Calculated properties

Q: What does r²SCAN+U give for RhFe3O6 (#146)?
A: The energy of formation is -1.5 eV per atom.

Task: estimate the r2SCAN meta-GGA result for Mn2CrBa2P2O2 (#139).
Answer: energy of formation -1.7 eV per atom

Q: What does r²SCAN+U give for CrAl3O6 (#163)?
A: The energy of formation is -3.1 eV per atom.

Task: estimate the r2SCAN meta-GGA result for AgPt3O (#14).
Answer: energy of formation -0.2 eV per atom